Simulation summary

[r²SCAN] NiRhB in C2/m, (20-1) surface, no spin: work function = 4.74 eV
[r²SCAN] GaLu2Pd3(0001) surface in #164: work function = 4.50 eV